Computed values

DFT (LDA) run on Sc3Cu3Se4S2 [Cm] (remark: doubtful: it includes the strain energy of another functional's geometry) finished: ΔE_mix vs. P3m1 ScCuSe2 and P3m1 ScCuS2 = 3.092 meV per atom